Calculated properties

According to HSE06, NiBaAs [P-6m2] has a lowest optical-branch frequency at the BZ center (negative for an imaginary mode) of 96.40 cm-1.

At the PBEsol level, PtCo3GeSi3 [R3] shows a lowest optical-branch frequency at the BZ center (negative for an imaginary mode) of 108.5 cm-1.

At the GFN1-xTB (tight binding) level, titanium [P6/mmm] (uniaxial [1-100] strain of -2.4%) shows a lowest optical-branch frequency at the BZ center (negative for an imaginary mode) of -54.43 cm-1.

At the MACE-MPA-0 (machine-learned potential) level, AlHg2CuTe4 [Cm] shows a lowest optical-branch frequency at the BZ center (negative for an imaginary mode) of 21.74 cm-1.

At the PBEsol level, Mg2Hg3S4Se [R3m] shows a lowest optical-branch frequency at the BZ center (negative for an imaginary mode) of 17.90 cm-1.

According to r²SCAN, SnIn2S [I-42d] ((001) biaxial strain, ε = -1.5%) has a lowest optical-branch frequency at the BZ center (negative for an imaginary mode) of 41.22 cm-1.

According to PBEsol, Bi2Al2Sr [P63/mmc] has a lowest optical-branch frequency at the BZ center (negative for an imaginary mode) of 27.71 cm-1.

According to PET-OMAD-S (machine-learned potential), Mg2Zn3Al [R-3m] (-1.6% biaxial strain in the (0001) plane) has a lowest optical-branch frequency at the BZ center (negative for an imaginary mode) of 71.89 cm-1.

According to PBEsol, IrCsS2 [P63/mmc] has a lowest optical-branch frequency at the BZ center (negative for an imaginary mode) of 40.86 cm-1, a mean high-frequency relative permittivity of 9.688 and a long-wavelength index of refraction (isotropic average) of 3.113.

At the PBEsol level, AlNaRbCsH6 [F-43m] shows a lowest optical-branch frequency at the BZ center (negative for an imaginary mode) of 85.50 cm-1, a mean high-frequency relative permittivity of 3.714, a long-wavelength index of refraction (isotropic average) of 1.927 and a refractive index difference n_e − n_o of 0.000.

According to PBEsol+U, ScRbO2 [P63/mmc] has a lowest optical-branch frequency at the BZ center (negative for an imaginary mode) of -107.8 cm-1.

At the rVV10 level, GaTaSeCl4 [C2] (under uniaxial strain of -3% in the [100] direction, other dimensions fixed) shows a lowest optical-branch frequency at the BZ center (negative for an imaginary mode) of 31.22 cm-1.

According to HSE06, Sb3S2 [R-3m] has a lowest optical-branch frequency at the BZ center (negative for an imaginary mode) of 29.43 cm-1.

According to SevenNet-0 (machine-learned potential), Sc3YC2Se2 [P3m1] has a lowest optical-branch frequency at the BZ center (negative for an imaginary mode) of 79.90 cm-1.

According to PBEsol, L12 Pt3Mn ((111) biaxial strain, ε_∥ = +2%, ε_⊥ = 0) has a lowest optical-branch frequency at the BZ center (negative for an imaginary mode) of 111.2 cm-1.

According to r²SCAN, YAgS2 [I41/amd] has a lowest optical-branch frequency at the BZ center (negative for an imaginary mode) of -31.27 cm-1, a mean high-frequency relative permittivity of 6.868, a long-wavelength index of refraction (isotropic average) of 2.621 and a refractive index difference n_e − n_o of -0.188.

At the PET-OMat-S+D3(BJ) (machine-learned potential) level, Zn4Sn3GeN8 [P1] (at 10 GPa) shows a lowest optical-branch frequency at the BZ center (negative for an imaginary mode) of 93.65 cm-1.

At the MACE-MPA-0 (machine-learned potential) level, CoIrZrMg [F-43m] shows a lowest optical-branch frequency at the BZ center (negative for an imaginary mode) of 164.8 cm-1.

At the HSE06 level, silver arsenide [Pmmn] shows a lowest optical-branch frequency at the BZ center (negative for an imaginary mode) of 43.07 cm-1.

At the HISS level, AlY2Si2 [Immm] ((001) biaxial strain, ε = -0.5%) shows a lowest optical-branch frequency at the BZ center (negative for an imaginary mode) of 160.4 cm-1.

At the r²SCAN level, Ag2BeGeS4 [I-4] shows a lowest optical-branch frequency at the BZ center (negative for an imaginary mode) of 36.83 cm-1, a mean high-frequency relative permittivity of 6.451 and a long-wavelength index of refraction (isotropic average) of 2.540.

According to SOGGA11, W2SiP [P4mm] has a lowest optical-branch frequency at the BZ center (negative for an imaginary mode) of 135.7 cm-1.

At the PET-OMAD-S (machine-learned potential) level, Zr4RuCu [Cmmm] (+1% biaxial strain in the (100) plane, other dimensions held) shows a lowest optical-branch frequency at the BZ center (negative for an imaginary mode) of 88.73 cm-1.

At the SevenNet-0 (machine-learned potential) level, PdMn2Nb3 [P4/mmm] shows a lowest optical-branch frequency at the BZ center (negative for an imaginary mode) of 80.19 cm-1.

At the PBEsol level, IrPdCuGa [F-43m] (-1% biaxial strain in the (001) plane) shows a lowest optical-branch frequency at the BZ center (negative for an imaginary mode) of 141.0 cm-1.

According to PET-OMAD-S (machine-learned potential), ZrSi2C3 [I-4m2] has a lowest optical-branch frequency at the BZ center (negative for an imaginary mode) of 173.2 cm-1.

According to PET-OMAD-S (machine-learned potential), ordered In0.5Al0.5P [P-4m2] has a lowest optical-branch frequency at the BZ center (negative for an imaginary mode) of 58.11 cm-1.

At the HSE06 level, CoV [P21/m] shows a lowest optical-branch frequency at the BZ center (negative for an imaginary mode) of 147.3 cm-1.

According to optPBE-vdW, AlPt2MgSc [I-4m2] has a lowest optical-branch frequency at the BZ center (negative for an imaginary mode) of 82.42 cm-1.

At the HSE06 level, cadmium diarsenide [I4122] (under uniaxial strain of +1.6% in the [001] direction, other dimensions fixed) shows a lowest optical-branch frequency at the BZ center (negative for an imaginary mode) of 53.71 cm-1.

According to PET-MAD-S 1.6 (machine-learned potential), AlInS3 [Cc] has a lowest optical-branch frequency at the BZ center (negative for an imaginary mode) of 58.40 cm-1.

According to PBEsol, Mn2Zr [I4/mmm] (using the VMn2 cell parameters) has a lowest optical-branch frequency at the BZ center (negative for an imaginary mode) of 202.2 cm-1.